First-principles data

Q: What does TM give for orthorhombic V2Al2B (vanadium aluminum boride) (Amm2) (remark: doubtful: it includes the strain energy of another functional's geometry)?
A: The energy of mixing ΔE_mix (reference states: V2B3 and V2Al3, both in space group Cmcm) is 299.1 meV/atom.